Calculated properties

Crystal & Symmetry & System & Method & Remark & Result \\
\hline
amorphous Ga-Zn-O with Ga:Zn = 2:1 & - & Zn atom (bonded to 4 O; 3.48 Å from the defect) at an O vacancy holding one H (charge +1; as H on metal; the missing O was bonded to 2 Ga and 2 Zn; nearest metals Ga at 2.2 Å, Zn at 2.4 Å, Ga at 2.4 Å, Zn at 2.6 Å and Ga at 3.5 Å) & r2SCAN & such values missed their lab check; a learned potential made the glass & ⁶⁷Zn C_Q 29.2 MHz; EFG tensor asymmetry 0.57 \\
the aqueous cleavage of the In-N bond of In(OH)F(H2O)-NHIn(OH)2(H2O) (a cluster model of InN) by HF & - & 3 further explicit waters, etchant at 1 mol/L, a path on which the metal first binds the new group & r²SCAN-D4/SMD//B3LYP-D4 & this method missed its lab check; the change with temperature is unreliable; the metal has fewer neighbors than in many solids, so may react far more easily than its film; the metal may hold too few waters; ωB97M-V's barriers on metals are below measured ones; forms with a further bridge, which can be much lower, were left out & log10 of the Eyring rate constant per bond (s⁻¹) at 80 °C and 1 M etchant 3.5 \\
ZrSiO4 & I41/amd & substitutional lanthanum impurity at the zirconium site next to a substitutional lanthanum impurity at the zirconium site (LaZr–LaZr), charge +2, spin 2, about C2 symmetry, nucleus: O with 1 Si at 1.60 Å, 1 Zr at 2.15 Å and 1 La at 2.46 Å, 2.4 Å from the atom with the most spin, mean of 2 alike & DD-PBE0 on HSE06 geometries & the defect's images may have set the spin's place & isotropic ¹⁷O HFCC -1.69 MHz; ¹⁷O anisotropic HFCC A_aniso (A∥ = A_iso + 2A_aniso) -4.64 MHz; ¹⁷O quadrupolar coupling constant CQ 3.64 MHz; net spin within the atom's Voronoi cell 0.102 electrons \\
the aqueous oxidation of the In-Sb bond of In(OH)2(H2O)-SbH2 (a cluster model of InSb) by H2O2 & - & 3 further explicit waters, etchant at 1 mol/L, multistep oxidation & ωB97M-V/SMD//B3LYP-D4 & this method missed its lab check; probably too high, as this functional overestimates saddles with a long O-O bond; includes the metal's uptake of water; the metal may hold too few waters & ZPE-uncorrected electronic energy of TS2 relative to separated reactants, Sb-O forming, In-Sb and O-O breaking plus H transfer 35.2 kJ mol⁻¹ \\
In-Ga-Zn oxide (amorphous, 2:3:1 metal atomic ratio) & - & Ga atom (bonded to 5 O at 1.87 to 2.11 Å), quenched structure 6, no defects & r²SCAN with semicore states & such values missed their lab check; a learned potential made the glass & C_Q(⁷¹Ga) -15.1 MHz \\
bare monoclinic HfO2(-111) & - & Al atom (bonded to 3 C, and to O of the surface) of intact adsorbed AlMe3, coverage 0.76 per nm² & PBEsol ΔSCF on r²SCAN+rVV10 geometries & its lab check passed, but had no case like this; its calibration, in a metal, may not carry over & Al 2p3/2 BE (vs. E_vac of the adsorbate-free surface, one-point calibration to experiment) 77.43 eV \\
bixbyite In2O3 & Ia-3 & substitutional molybdenum impurity at the indium site next to a substitutional zinc impurity at the indium site (MoIn–ZnIn), charge +2, on the In site with 6 O at 2.13 to 2.23 Å, atom: Zn with 4 O at 1.96 to 2.14 Å, part of the defect & PBEsol ΔSCF on r²SCAN geometries & such values missed their lab check, which had only other elements & ΔEB(Zn 2p) relative to Zn_In (q = -1) 1.34 eV \\
gas-phase protolysis WH2Cp2 + HBr → WH2CpBr + CpH & - & - & ωB97M-V on a saddle from the learned potential OrbMol-v2 & not checked against measurements; DFT didn't confirm this saddle & Eel(TS) − ΣE_el(isolated reactants) for the singlet path 131.5 kJ mol⁻¹ \\